First-principles data

Mg2ZnP2 (space group P2/m) was studied in r2SCAN, where its calculated density equals 3.19 g/cc and its cohesion energy equals 2.97 eV atom⁻¹. Within HSE06, orthorhombic F5Hg2OTa (space group Amm2) is found to have a calculated min. direct gap of 4.08 eV. tetragonal lead(II) oxide (space group P4/nmm) was studied in r2SCAN, where its ion-clamped dielectric constant equals 5.55, its minimum optical vibrational frequency equals 83 cm-1 and its maximum phonon frequency ω_max at Γ (with NAC) equals 488 cm-1. K4S3Cl2 (space group Pmc21) was studied in r2SCAN, where its high-frequency dielectric constant ε∞ (r2SCAN) equals 3.04. Within r2SCAN, RbLiGe2I6 (space group R3) is found to have a net magnetization of 0.00 μB/atom. Within r²SCAN+rVV10, orthorhombic potassium germanium iodide (space group Pnma) (remark: without LO-TO splitting) is found to have a highest-frequency Γ mode without LO–TO splitting of 173 cm-1. orthorhombic NdRe2Si2 (space group Imma) was studied in PBEsol, where its constant-volume pressure rise per kelvin at 300 K from DFT-PBEsol equals 2.88 MPa/K and its absolute value of the mean linear thermal expansion coefficient at 300 K (PBEsol) equals 6.4 ppm/°C. double perovskite strontium aluminum tantalate (space group Fm-3m) was studied in r²SCAN, of the electrons alone, at long wavelengths, where its refr. index equals 2.004 and its optical birefringence equals 0.000. PbHfF6 (space group R-3) was studied in HSE06, where its calculated band gap equals 7.09 eV. Within r2SCAN, NaAuF4 (space group I4/mcm) (temperature: 300) is found to have a four-phonon scattering rate of heat-carrying phonons normalized to their total rate at 300 K (Boltzmann equation, r2SCAN functional) of 20 %. Within r²SCAN+rVV10, an upper bound, monoclinic Li2NaNbSe4 (space group C2/m) is found to have a polar well depth of 0.0 meV atom⁻¹ and a ferroelectric switching barrier of 0.0 meV atom⁻¹. Within r2SCAN, 3R-copper indium oxide is found to have a volumetric lattice heat capacity CV/V at 298 K from r2SCAN harmonic phonons of 2.43 MJ/(m³·K). tetragonal Bi4I2NaSr3 (space group I4/mmm) was studied in rev-vdW-DF2, where its net magnetization equals 0.00 μB/atom. Within HSE06, α-sodium hydroxide (space group Cmcm) is found to have a calculated band gap of 4.70 eV. Pd2GaAl2 (space group P-3m1) was studied in PBEsol, where its calculated density equals 7.06 g/cc and its N(EF) equals 0.24 per eV per atom. KZnBi (space group P63/mmc) was studied in r²SCAN+rVV10, where its net magnetization equals 0.00 μB/atom.